Computed values

* tetragonal HgLi₆O₄ [P4₂/nmc, tetragonal]: PBEsol+U mh* (harmonic average over directions) 1.973 m₀
* rhombohedral FeO₃Sb [R3m, rhombohedral], uniaxial strain ε = +1.5% along [0001]: PBE mh* (harmonic average over directions) 1.590 m₀, max. atomic spin moment ms 3.745 μ_B, elastic strain energy 0.746 meV atom⁻¹, tension-positive uniaxial stress 1.441 GPa
* Sr2ScNbO6 [P4/mmm]: PBE (remark: doubtful) mh* (harmonic average over directions) 1.463 m₀
* CdZn4Se5 [I-4m2], -2.4% biaxial strain in the (001) plane: LDA mh* (harmonic average over directions) 0.187 m₀, elastic strain energy 6.566 meV atom⁻¹, average in-plane normal stress (+ tensile, − compressive) -1.986 GPa
* rhombohedral Ge₇Si₆Sn [R3, rhombohedral], under biaxial strain of -1.6% in the (0001) plane: PBEsol mh* (harmonic average over directions) 0.142 m₀, average in-plane normal stress (+ tensile, − compressive) -3.091 GPa
* tetragonal AsB₃P₂ [I-4m2, tetragonal], uniaxial strain ε = -1% along [100]: LDA mh* (harmonic average over directions) 0.263 m₀, elastic strain energy 1.437 meV atom⁻¹, tension-positive uniaxial stress -3.784 GPa
* trigonal SSe₃SnZr [P3m1, trigonal]: r2SCAN+D3(BJ) mh* (harmonic average over directions) 0.970 m₀
* orthorhombic aluminum tantalate (AlTaO₄) [Cmc2₁, orthorhombic], under biaxial strain of -0.75% in the (001) plane: PBEsol (remark: doubtful) mh* (harmonic average over directions) 1.283 m₀
* Pb2ZrHfO6 [I4mm]: PBE mh* (harmonic average over directions) 0.610 m₀
* PbSi3C4 [P-43m]: PBE+D3(BJ) mh* (harmonic average over directions) 0.619 m₀
* tetragonal H₄Li₂Pd [I4/mmm, tetragonal]: PBE (remark: doubtful) mh* (harmonic average over directions) 1.283 m₀
* scheelite-type silver pertechnetate, uniaxial strain ε = +2% along [001]: PBE (remark: doubtful) mh* (harmonic average over directions) 2.349 m₀
* trigonal Al₃As₂Sb [P3m1, trigonal]: PBE mh* (harmonic average over directions) 0.216 m₀
* 2H-CuGaO2 [P63/mmc], -1.5% biaxial strain in the (0001) plane: PBEsol (remark: doubtful) mh* (harmonic average over directions) 3.200 m₀
* monoclinic Li₂O₂Pb [C2/c, monoclinic]: WC (remark: doubtful) mh* (harmonic average over directions) 1.441 m₀
* tetragonal Hg₄MgS₅ [I-4, tetragonal]: r2SCAN+D4 mh* (harmonic average over directions) 0.207 m₀
* orthorhombic GaIn₃P₄ [Amm2, orthorhombic], under biaxial strain of -0.75% in the (001) plane: PBEsol mh* (harmonic average over directions) 0.138 m₀, elastic strain energy 0.875 meV atom⁻¹, average in-plane normal stress (+ tensile, − compressive) -0.750 GPa
* monoclinic AlGaLa₂O₆ [C2/m, monoclinic]: SCAN (remark: doubtful) mh* (harmonic average over directions) 1.528 m₀
* SbScSe₂Te, two-dimensional crystal: PBE mh* (harmonic average over directions) 0.399 m₀
* tetragonal AgCl₈CuY₂ [P-4, tetragonal]: PBEsol (remark: doubtful) mh* (harmonic average over directions) 3.481 m₀
* monoclinic Ga₈P₇Sb [Cm, monoclinic]: GLLB-SC mh* (harmonic average over directions) 0.236 m₀
* monoclinic GeO₈Si₃ [C2, monoclinic], ε_biax = +2.4% in the (001) plane, all other strains zero: r2SCAN mh* (harmonic average over directions) 2.321 m₀
* orthorhombic Ag₂BaS₄Sn [I222, orthorhombic], under biaxial strain of +1% in the (001) plane: PBEsol (remark: doubtful: the gap is so narrow that the bands may be inverted) mh* (harmonic average over directions) 0.394 m₀
* orthorhombic Ga₆NP₅ [C222, orthorhombic], under biaxial strain of +2.4% in the (001) plane: GLLB-SC mh* (harmonic average over directions) 0.220 m₀